Computed values

Formula	Space group	System	Theory	Remark	Result
single tungsten adatom on Mo(110) whose surface layer is a quarter Sb	-	-	r2SCAN+rVV10	a lower site may have been missed; the adatom is metastable, as it's lower once it enters or rearranges the surface; the adatom is partly embedded, or the surface buckles under it; the added element's arrangement is assumed	distance to the nearest Mo atom (at its lowest site) 2.44 Å; height above the clean surface's outermost atom (at its lowest site) 1.24 Å; Bader charge (at its lowest site) -0.11 e; magnitude of its Hirshfeld spin moment (at its lowest site) 0.00 μB
hydroxylated anatase TiO2(001), with 4.7 terminal OH per nm²	-	C atom (in C7H20NSi, which has no bond to the surface; bonded to 3 H and Si; C-Si 1.85 Å; one of 2 alike) of reacted SiMe3(NEt2) (turned into C7H20NSi (with H from the slab, with no bond to the surface)), coverage 0.78 per nm²	HSE06 ΔSCF on r2SCAN+rVV10 geometries	not checked against measurements; the real surface's full reconstruction is left out; other products may be lower	core-level C 1s binding-energy shift (relative to C bonded to 3 H and Si in gaseous SiMe3(NEt2)) 0.68 eV
Ge on Si's site near the interface of HfO2/SiO2 on Si(001)	-	2.5 Å into the amorphous SiO2 from interface 2, the first interface of SiO2 with HfO2, at a site bonded to 4 O	HSE06	one site in one model; shallow levels aren't counted	stable charge across the gap of Si 0.00 e
Sn at the Σ11 (113)[1-10] symmetric tilt grain boundary in fcc Rh	-	substituting for Rh, 2.78 solute atoms per nm²	PBEsol + Landauer transport	the same calculation in r2SCAN missed its lab check on pure metals' clean boundaries; may not be converged	specific resistance added to the clean boundary's 0.203 fΩ m²; specific resistance 0.404 fΩ m²; mean electron reflection probability 48.6 %; Landauer conductance per area 1.204 ×10¹⁵ S/m²
the aqueous oxidation of the Ge-Ge bond of GeH(OH)2-GeH3 (a cluster model of germanium) by H2O2 with F⁻	-	3 further explicit waters, etchant at 1 mol/L, its parts already together, multistep oxidation	PBE0-D3(BJ)/SMD//B3LYP-D4	this method missed its lab check	Gibbs energy of the reactant complex relative to the separated reactants (25 °C) 11.5 kJ/mol; Gibbs energy of the first transition state relative to the separated reactants (Ge-O forms and 2 H transfers, 25 °C) 65.3 kJ/mol; Gibbs energy of the intermediate relative to the separated reactants (adduct, 25 °C) 55.8 kJ/mol; Gibbs energy of the second transition state relative to the separated reactants (Ge-O forms, Ge-Ge breaks, O-O breaks and H transfer, 25 °C) 110.2 kJ/mol; Gibbs energy of the product complex relative to the separated reactants (25 °C) -357.9 kJ/mol
gas-phase Rh(hfac)(CO)₂ + NH₃ oxidative addition yielding RhH(hfac)(NH₂)(CO)₂	-	hfac: hexafluoroacetylacetonate	ωB97X-D3(BJ)	-	activation entropy at 298 K and 1 bar (from separated reactants, singlet path) -140.6 J/(mol K); zero-point contribution to the activation enthalpy (from separated reactants, singlet path) -4.4 kJ/mol
4H-silicon carbide	P6₃mc	S_C-Nᵢ pair, 4H polytype, charge 0, spin 1/2, on the hexagonal site of C, about C1 symmetry, nucleus: S with 1 N at 1.59 Å and 3 Si at 2.07 to 2.37 Å, part of the defect, 2.14 Å from the atom with the most spin	r2SCAN on HSE06 geometries	this charge is never the stable one; the isotropic part lacks core polarization	isotropic ³³S hyperfine coupling a 33.1 MHz; axial ³³S hyperfine coupling b (A∥ = a + 2b) 2.08 MHz
amorphous oxide with a metal composition of In:Ga:Zn = 1:3:2	-	Zn atom (bonded to 4 O; 3.92 Å from the defect) at an O vacancy holding two H (charge 0; as two H on metals; the missing O was bonded to 1 Ga and 3 Zn; nearest metals Zn at 1.7 Å, Zn at 2.0 Å, Ga at 2.3 Å, Zn at 2.9 Å and Ga at 3.2 Å)	LAK on r2SCAN geometries	such values missed their lab check; a learned potential made the glass	quadrupole coupling C_Q of ⁶⁷Zn 32.2 MHz
the aqueous cleavage of the Si-O bond of SiH2(GeH3)-OH (a cluster model of SiGe) by water (helped by H3PO4)	-	3 further explicit waters, etchant at 1 mol/L, associative path	r2SCAN-D4/SMD//B3LYP-D4	this method missed its lab check; the change with temperature is unreliable	log10 of the Eyring rate per bond in s⁻¹ (80 °C, 1 mol/L of etchant) 2.5; log10 of the Eyring rate per bond in s⁻¹ (160 °C, 1 mol/L of etchant) 2.8
monoclinic hafnium oxide	-	F_O-Zr_Hf pair, charge 0, spin 1/2, on the O site with 3 Hf at a mean 2.08 Å, about C1 symmetry, nucleus: O with 3 Hf at 2.12 to 2.25 Å and 1 Zr at 2.24 Å, 2.24 Å from the atom with the most spin	r2SCAN on HSE06 geometries	in a test radical the isotropic part was over 25% off the all-electron value	isotropic ¹⁷O hyperfine coupling a -3.61 MHz; axial ¹⁷O hyperfine coupling b (A∥ = a + 2b) -5.91 MHz
interstitial H near the interface of SiO2 on the polar faces of 4H-SiC (model 3)	-	0.1 Å into the amorphous SiO2 from interface 2, the C face, (000-1), of 4H-SiC against SiO2, bonded to 1 C at charge +1, bonded to 1 Si at charge -1	HISS	one site in one model; its depth differs with its charge; the same calculation in HSE06 missed its lab check	transition level above valence band of 4H-SiC (+1/-1) 2.67 eV
reaction SiH* → H* + Si* on Si/Ti-terminated Ti5Si3(0001)	-	-	harmonic transition-state theory on rev-vdW-DF2	this method missed its lab check on barriers; the program warned about an electronic state; the barrier may be too low, as DFT didn't follow the whole path	log10 of the forward rate constant in s⁻¹ (200 °C) 10.6; log10 of the forward rate constant in s⁻¹ (300 °C) 11.0; log10 of the forward rate constant in s⁻¹ (400 °C) 11.3; log10 of the backward rate constant in s⁻¹ (300 °C, per site at unit coverages) 3.5